Simulation summary

| Compound | Space group | System | Functional | Total spin moment ms of the cell [μB] | Largest on-site spin moment [μB] |
|---|---|---|---|---|---|
| rhombohedral NbLaBa2O6 | R-3 | Ti_Nb, substituted fraction x = 1/4 | OFR2 | 1 | 0.121 |